BaSnO3 crystallized in a perovskite lattice, (001) epilayer with -3% biaxial strain, sp. gr. I4/mcm by r2SCAN+rVV10 (remark: not checked against measurements) => mean bond length of Ba 2.856 Å, shortest bond of Ba 2.783 Å, effective coordination number of Ba 11.4, largest displacement of Ba from its ideal site 0.00 Å, mean bond length of Sn 2.034 Å, shortest bond of Sn 2.007 Å
BaTiO3 crystallized in a perovskite lattice, (001) film at +3% biaxial strain, space group Amm2 by r2SCAN+rVV10 (remark: not checked against measurements) => mean bond length of Ba 2.854 Å, shortest bond of Ba 2.762 Å, effective coordination number of Ba 11.7, largest displacement of Ba from its ideal site 0.15 Å, mean bond length of Ti 1.917 Å, shortest bond of Ti 1.840 Å